DFT results

Formula  Case  Method  Remark  net Nb growth per cycle at 100 °C [atoms/nm²]  net Si growth per cycle at 100 °C [atoms/nm²]  net Nb growth per cycle at 200 °C [atoms/nm²]  net Si growth per cycle at 200 °C [atoms/nm²]  net Nb growth per cycle at 300 °C [atoms/nm²]  net Si growth per cycle at 300 °C [atoms/nm²]
thermal ALD of NbSi2 on Si-terminated NbSi2(10-12) from NbCp(CO)4, then Si2H6  doses: 10 Pa for 2 s then 100 Pa for 10 s, with 5 s purges  a mean-field microkinetic model on rev-vdW-DF2 (worse than guessing on published processes)  this model missed its lab check; the model has no sink for the precursor's carbon, so any that stays limits growth; saturation is unsure, as dense layers rebuild the surface; no growth of NbSi2, with solid SiC favoured; that may be false, as this functional puts deposition too far uphill  0.00  0.00  0.00  0.00  0.00  0.00